DFT results

When wurtzite AlN with Mg on 12.5% of the cation sites and Hf on 12.5% of the cation sites, with the dopants filling whole columns along c (stress-free, Al36Mg6Hf6N48 cell, single domain) is calculated with DFT-PBEsol (remark: not checked against measurements), the elastic modulus C11 is 316 GPa, the elastic modulus C12 is 141 GPa, the elastic modulus C13 is 115 GPa, the elastic modulus C33 is 263 GPa and the elastic modulus C44 is 101 GPa.
We ran transition-state theory on r2SCAN+rVV10 on the reaction Mo(CO)6 → Mo(CO)5* + CO on Cu2O(100) with 5.6 bridging OH per nm² (a model of copper's native oxide) (1.43 nm² cell, gas at 10 Pa) (remark: this method missed its lab check on sticking probabilities) and found that its kB T² d ln k/dT for the reaction from the adsorbed state at 250 °C is 0.86 eV, its log10 of the attempt frequency for reaction from the adsorbed state in s⁻¹ at 250 °C is 12.0, its decadic logarithm of the rate coefficient in s⁻¹ for reaction out of the adsorbed state at 250 °C is 3.7, its log10(k_rev/s⁻¹) at 250 °C is 6.7 and its base-10 logarithm of the reactive sticking coefficient, 250 °C is -8.7.
We ran r2SCAN+rVV10 on a freestanding ZrO2 membrane with (112) faces and 8 cation layers, derived from the tetragonal P42/nmc polymorph (top and bottom surfaces each with 1 H2O added per 37 Å², Miller indices of the 3.6 × 3.6 × 5.2 Å cell) (remark: this method missed its lab check; it may have no barrier to the lower form; only metastable) and found that its γ_surf (mean of both faces, relative to the crystal and free H2O at 0 K) is 0.91 J/m² and its ΔE_ads per H2O vs. the bare slab (exothermic if negative) is -2.386 eV.
When the reaction in which HO2⁻ in water oxidizes the silicon–silicon bond of the Si model cluster SiH2(OH)-Si(OH)3 (3 additional explicit water molecules, 1 M etchant, stepwise oxidation) is calculated with LC-ωPBE-D3(BJ)/SMD//B3LYP-D4 (remark: this method missed its lab check), the ΔG(separated reactants → reactant complex) at 25 °C is -17.4 kJ/mol, the activation free energy ΔG‡ from the isolated reactants to TS1 at 25 °C (H transfer with formation of the Si-O bond) is 7.0 kJ/mol, the ΔG(INT) vs. separated reactants (adduct, 25 °C) is -8.2 kJ/mol, the G_rel of TS2 (Si–O formation + Si–Si scission + O–O scission + H transfer, 25 °C, zero at isolated reactants) is 36.5 kJ/mol and the ΔG of the product complex vs. separated reactants (25 °C) is -585.7 kJ/mol.
We ran RPBE//rev-vdW-DF2 on CH3OH* → CH2OH* + H* on Rh(111) precovered with 3.0 CH2CHCH2/nm² (1.01 nm² of surface per periodic cell) (remark: the reactant is unbound in this method, so this means little) and found that its forward activation barrier from the adsorbed reactant is 1.08 eV.
When H2 adsorbed on a full inhibitor layer of methanesulfonic acid (bound by MeSO3H + OH* → CH3SO3* + H2O; 3.4 per nm²) on amorphous SiO2 with 4.1 OH per nm² (1.45 nm² cell, gas at 10 Pa) is calculated with transition-state theory on r2SCAN+rVV10 (remark: this method missed its lab check on layers' densities and losses; one patch of a glass that a learned potential made; the slab has a lower form), the common logarithm of the fraction of sites occupied by the intact molecule at equilibrium at 250 °C, disregarding reactions is -7.6.
When an O atom (bonded to 1 In and 2 Zn at 1.89 to 2.10 Å) in amorphous InZnO_x (In/Zn = 1/3) (quenched structure 2, no defects) is calculated with r2SCAN with semicore states (remark: such values missed their lab check; a learned potential made the glass), the electric quadrupole coupling constant C_Q of the O-17 nucleus is 4.86 MHz.
When a Ge-on-Si substitution in β-Si3N4 (P63/m, #176) (M_tot = 1 μ_B at q = -1, M_tot = 0 μ_B at q = -2) is calculated with HISS (remark: one charge is never the lowest (negative U); it has rearranged away from the named sites; this method missed its lab check), the (-1/-2) defect level above the top of the valence band is 4.45 eV and the (-1/-2) defect level below the bottom of the conduction band is 2.18 eV.
We ran DFT-r2SCAN on a Ga atom (bonded to 4 O; 3.43 Å from the defect) at interstitial H (charge +1; as a hydroxyl; nearest metals Ga at 2.5 Å, Ga at 2.6 Å, In at 2.7 Å, In at 3.0 Å and In at 3.0 Å) in amorphous InGaO_x (In/Ga = 1/1) (remark: such values missed their lab check; a learned potential made the glass) and found that its ⁷¹Ga NMR quadrupolar coupling parameter C_Q is 16.1 MHz and its EFG asymmetry parameter η is 0.31.
When the reaction Si-H* + SiH(NMe2)3 → Si-SiH(NMe2)2* + HNMe2 (ligand exchange on a hydrogen-ended surface) on Si0.5Ge0.5(100)-(2×1):H surface (one H per dimer atom) (cell cross-section 1.22 nm² parallel to the surface) is calculated with RPBE//r2SCAN+rVV10 (remark: not checked against measurements; includes a rearrangement after desorption; one random arrangement of the alloy), the overall reaction barrier, maximum energy rise from any state to a subsequent state, including product desorption is 1.80 eV.
When a C atom (in C5H5Mg; bonded to H, 2 C and Mg; one of 5 alike) of reacted MgCp2 (split into C5H5Mg (on Cu) and C5H5 (on Cu)) on Cu(111) (clean surface) (surface coverage 1.14 nm⁻²) is calculated with RPBE ΔSCF on r2SCAN+rVV10 geometries (remark: not checked against measurements; other products may be lower; a charge-transfer final state, so the main line may lie higher), the core-level C 1s binding-energy shift (relative to C bonded to H, 2 C and Mg in gaseous MgCp2, after adding the adsorbate-free surface's work function) is -0.73 eV.
When an O vacancy with added 2 H near the interface of amorphous Al2O3 on amorphous InGaZn4O7 (0.1 Å into the amorphous Al2O3 from interface 1) is calculated with DFT-r2SCAN (remark: one site in one model; a nearby site is lower; a lower state of another sort isn't counted; a lower structure may be missing; not checked against measurements), the E_bind(2 H) referenced to free atoms, positive for binding, q = +2 for both initial and final states is 5.58 eV and the energy required to remove 2 H as free atoms, with EF at the CBM of amorphous InGaZn4O7 is 5.58 eV.